* a-GaZnO (Ga:Zn = 5:1), Ga atom (bonded to 4 O; to 5 O without the defect; 2.14 Å from the defect) at an O vacancy (charge +2; the missing O was bonded to 4 Ga; nearest metals Ga at 1.9 Å, Ga at 2.1 Å, Ga at 2.2 Å, Ga at 2.4 Å and Ga at 3.6 Å): r²SCAN (remark: not checked against measurements; a learned potential made the glass; without the cell's charged background, about 0.2 eV higher per unit of positive charge; with the core hole its sign may differ) initial-state Ga 1s core-level shift (CLS) from the mean Ga binding energy in the defect-free film 0.67 eV, initial-state ΔBE(Ga 1s) vs. the same atom without the defect 0.69 eV
* Y-doped wurtzite GaN with Y on 8.33% of cation sites, (0001) film, ε_xx = ε_yy = -1%, single SQS cell (Ga44Y4N48), single ferroelectric domain: DFT-LDA (remark: the same calculation in r2SCAN+rVV10 missed its lab check) d33,f (clamped film, out-of-plane) 2.83 pm/V
* gaseous tetracarbonylnickel (Ni(CO)4), C atom (bonded to O and Ni; one of 4 alike), free molecule: PBEsol ΔSCF on r2SCAN+rVV10 geometries (remark: its lab check passed, but lacked some of these elements) C 1s binding energy (referenced to the vacuum level, calibrated to one measured line) 294.01 eV, C 1s core-level shift with respect to C bound to 4 H atoms in gaseous CH4 3.17 eV
* amorphous Ga-Zn oxide (Ga:Zn = 1:5), metal with the most spin at an O vacancy (charge +1): r²SCAN (remark: not checked against measurements; a learned potential made the glass; the isotropic part lacks core polarization; such forms are almost never the stable ones; some sites may ionize in a larger cell) isotropic ⁶⁷Zn hyperfine coupling (mean over 14 sites where that is Zn) 284 MHz, isotropic ⁶⁷Zn hyperfine coupling (lowest of 14 sites where that is Zn) 137 MHz, isotropic ⁶⁷Zn hyperfine coupling (highest of 14 sites where that is Zn) 541 MHz, scatter (1σ) of the isotropic ⁶⁷Zn hyperfine coupling (over 14 sites where that is Zn) 113 MHz
* reaction Al(CH3)3(g) + 1/2 [NiCl2]2(g) → Ni(s) + Al(CH3)Cl2(g) + 2 CH3(g): ωB97M-V with measured sublimation enthalpies (remark: this method missed its lab check) enthalpy of reaction at 298 K 0.67 eV
* CHCHCCH(ads) on CoSi2(110) with Co/Si termination: rev-vdW-DF2 minimum adsorbate–surface C–Si distance 1.85 angstrom, minimum adsorbate–surface C–Co distance 2.04 angstrom, longest C-H bond length in the adsorbate 1.10 angstrom, longest C-C bond length in the adsorbate 1.44 angstrom
* clean (100) surface of silicon with p(2×2) ordering of buckled dimers, surface Si atom (bonded to 3 Si, and to O of the adsorbate; 1.4 Å below the adsorbate-free surface's top heavy atom) beside reacted N2O (split into N2 (with no bond to the surface) and O (on Si)), coverage 0.85 × 10¹⁴ cm⁻²: HSE06 ΔSCF on r2SCAN+rVV10 geometries (remark: other products may be lower) silicon 2p3/2 ionisation energy referred to the adsorbate-free surface's vacuum level after calibration against a single measured line 105.08 eV, binding energy offset of the silicon 2p3/2 photoemission peak from the substrate's own peak 0.79 eV
* hydroxylated α-Al2O3(0001), with 15.3 bridging OH per nm², gain peak (mostly the O-H stretch of OH bonded to two Al; the higher in wavenumber of 2 such) in the infrared difference spectrum (after less before, reacting groups only, field normal to the surface, 20 cm-1 line width) of the step O-H* + O-HfCl3* → (O)2HfCl2* + HCl (earlier: HfCl4 binds at O-H and loses Cl as HCl), 1.4 nm² cell: r2SCAN+rVV10 (remark: not checked against measurements; the product may have lower forms) ΔI_IR gained per cell (equal-height single line) 22 km/mol
* intermediate in the gas-phase ligand-exchange reaction AlH(CH3)2 + AlCl3 → AlH(CH3)Cl + Al(CH3)Cl2, singlet spin state, old bonds retained alongside the new: PW6B95-D3(BJ)//ωB97X-D3(BJ) (remark: not checked against measurements) 298 K enthalpy referenced to the isolated reactants -124.1 kJ/mol
* hydroxylated wurtzite ZnO(0001), with 5.6 bridging OH per nm², surface O atom (bonded to H and 2 Zn; accepting an H bond from O; 0.2 Å above the adsorbate-free surface's top heavy atom) beside the adsorbed product of the step O-InMe2* + H2O → O-InMe(OH)* + CH4 (earlier: InMe3 binds at O-H and loses Me as CH4), coverage 0.92 per nm²: PBEsol ΔSCF on r2SCAN+rVV10 geometries (remark: its lab check passed, but had no case like this; the slab has an unscreened polarization field; the slab's own field lowers the top's lines by roughly 0.2 eV against the substrate's; the product may have lower forms) oxygen 1s ionisation energy referred to the adsorbate-free surface's vacuum level after calibration against a single measured line 534.58 eV, binding energy offset of the oxygen 1s photoemission peak from the substrate's own peak 1.06 eV
* Cu monomer on a monolayer of Ru strained pseudomorphically to Mo(110): GGA-PBEsol (remark: not checked against measurements; the added element's arrangement is assumed) adatom migration barrier for hopping in the most favorable direction 0.586 eV, activation energy for surface diffusion by hopping, second-lowest-barrier direction 0.586 eV, E_a for exchange with a surface atom 0.923 eV
* (111) surface of iridium with 25% of its fcc hollows occupied by oxygen in a 2×2 superstructure, C atom (in C4H10Al; bonded to 2 H, C and Al, and to Ir of the surface) of reacted AlEt3 (split into C4H10Al (on Ir and O) and C2H5 (on O)), coverage 0.98 × 10¹⁴ cm⁻²: r2SCAN+rVV10 (remark: other products may be lower) length of the shortest carbon–hydrogen bond 1.09 angstrom, longest C-H bond distance 1.12 angstrom, C–C bond length 1.52 angstrom, length of the C–Al bond 2.25 angstrom, length of the C-Ir bond to the substrate 2.21 angstrom, vertical offset Δz from the highest non-H atom of the pre-adsorption surface 1.2 angstrom